Calculated properties

| Crystal | Symmetry | System | Method | Remark | Result |
|---|---|---|---|---|---|
| tetragonal AgMg₂GaSe₄ (101) | I4̄2m, tetragonal | terminated by half a layer of Ag, with Se beneath, from the bulk band edges | r2SCAN+rVV10 | - | IP 5.98 eV |
| Zr2SeS3 | C2/m | (201) surface, ending in S over S, Zr, S and Zr | r2SCAN+rVV10 | - | mean of the two principal surface stresses (tension positive) 0.2 N/m |
| orthorhombic Co₂Ge (210) | Pnma, orthorhombic | CoGe-terminated, with Co beneath | r²SCAN | - | perpendicular relaxation of the outermost germanium atoms away from the slab's central plane 0.17 Å; perpendicular relaxation of the outermost cobalt atoms away from the slab's central plane -0.11 Å |
| monoclinic SrMoO₄ | P2₁/c, monoclinic | hole self-trapping | r²SCAN | - | polaron self-trapping energy 0.77 eV; level position above the VBM 2.25 eV; lattice deformation energy 1.48 eV |
| orthorhombic Ca₃VN₃ | Cmcm, orthorhombic | Si replacing N, Wyckoff position 8g (0.19, 0.62, 0.25) | r2SCAN with HSE06 band edges | - | ZPL for capture of a valence-band hole (initial charge state -1) 1.04 eV; structural relaxation energy after a defect of charge -1 captures a hole 0.27 eV; mean phonon energy Eph for capture of a hole by the -1 charge state 60 meV; HR factor S, lower limit (h⁺ capture, charge state -1) 4.5; crossing-point barrier for nonradiative multiphonon hole capture by the center in charge state -1 0.54 eV; luminescence band maximum for radiative capture of a hole by the defect with charge -1 0.77 eV |
| monoclinic ZrO2 | P21/c | La on Zr's site next to La on Zr's site | r²SCAN | the host may rearrange around La_Zr–La_Zr(+2) | metastable double donor level (2+/1+) above Ev -0.28 eV |
| Ca3Cu4Si4 | Immm | (114) surface, ending in Si over Si and CaCu | r²SCAN | - | surface energy 1.07 J/m² |
| trigonal MgAl₂Si₂ (101̄0) | P3̄m1, trigonal | AlSi-terminated, with AlSi beneath | r²SCAN | - | vacuum work function 5.08 eV |
| trigonal LaScCu₂Si₂ (101̄2) | P3̄m1, trigonal | Si-terminated, with Cu beneath | r²SCAN | - | perpendicular relaxation of the outermost silicon atoms away from the slab's central plane -0.18 Å |
| Na2PtSe2 | Cmc21 | Fe on Pt's site, in the growth that favours it most | r2SCAN with HSE06 band edges | - | midgap formation energy 0.82 eV |
| Zn3BeTe4 | I-42m | interstitial Zn | r2SCAN+rVV10 with HSE06 band edges | further charges may be stable | double donor level (2+/1+) above Ev 1.11 eV; double donor level (2+/1+) below Ec 1.67 eV; donor level (1+/0) above Ev 1.42 eV; donor level (1+/0) below Ec 1.36 eV; transition level (0/2−) above Ev 2.33 eV; transition level (0/2−) below Ec 0.45 eV |
| tetragonal Cs₄TlSbCl₁₂ (110) | I4₁/amd, tetragonal | terminated by half a layer of Cl, with 2 Cl, 2 Cs, TlSbCl₄, 2 Cs, 2 Cl and 4 Cl beneath | r2SCAN+rVV10 | - | surface energy 0.21 J/m² |
| wurtzite GaN | P63mc | F on N's site next to interstitial F | HSE06 | F_i can rearrange into a lower defect | complex binding energy (positive means attraction) for EF at the VBM 1.37 eV; complex binding energy (positive means attraction) for EF at midgap 2.83 eV; complex binding energy (positive means attraction) for EF at the CBM 1.80 eV; complex binding energy (positive means attraction) for neutral pair from neutral constituents 4.33 eV |
| CdMo6S8 | R-3 | (01-12) surface, ending in S over S and Mo | r²SCAN | - | vacuum work function 5.36 eV |
| tetragonal Ga₂GeSe | I4̄2d, tetragonal | B replacing Ge, under the most favorable growth conditions for the defect | r2SCAN with HSE06 band edges | - | midgap formation energy 0.94 eV |
| cubic ordered Hg₀.₁₂₅Cd₀.₈₇₅Te | F4̄3m, cubic | La replacing Hg | r2SCAN+rVV10 with HSE06 band edges | - | donor level (1+/0) above Ev 1.27 eV; donor level (1+/0) below Ec 0.01 eV |